Computed values

- orthorhombic GaAu (100) surface in Pnma, 12.4-Å-thick slab: PET-MAD-S 1.6 (machine-learned potential) surface energy per unit area 0.90 J/m2
- tetragonal Ni4ZrAs2 (001) surface in P42/mnm, 5.6-Å-thick slab: DFT-PBEsol surface energy per unit area 1.90 J/m2
- rhombohedral ordered Hg0.8Zn0.2Te (11-20) surface in R3m, 4.5-Å-thick slab: DFT-PBEsol surface energy per unit area 0.15 J/m2
- orthorhombic PdSeS (010) surface in Pca21, 5.7-Å-thick slab: PET-MAD-S 1.6 (machine-learned potential) surface energy per unit area 0.46 J/m2
- orthorhombic K2S3 (100) surface in Cmc21, 3.6-Å-thick slab: DFT-PBEsol surface energy per unit area 0.30 J/m2
- delafossite RhCuO2 (10-10) surface in R-3m, 5.3-Å-thick slab: DFT-PBE (remark: doubtful: it includes the strain energy of another functional's geometry) surface energy per unit area 1.45 J/m2
- monoclinic SnZnO3 (100) surface in C2/m, 12.6-Å-thick slab: MACE-MPA-0 (machine-learned potential) surface energy per unit area 0.67 J/m2
- rock-salt PbTe (001) surface, 9.7-Å-thick slab: optB88-vdW surface energy per unit area 0.37 J/m2
- hcp Pt (10-10) surface, 7.2-Å-thick slab: MEAM (force field) surface energy per unit area 1.42 J/m2; vs lab value: Pt (Fm-3m): mean surface energy = 2.28 J/m² (at the melting point)
- NiAs-type CrSb (11-20) surface, 8.0-Å-thick slab: PET-OMat-S (machine-learned potential) surface energy per unit area 1.00 J/m2
- AgAl3 in P2/c, (110) surface, 14.3 Å film: PET-OMAD-S (machine-learned potential) surface energy per unit area 1.03 J/m2
- monoclinic PtCo (001) surface in C2/m, 13.3-Å-thick slab: MEAM (force field) surface energy per unit area 2.48 J/m2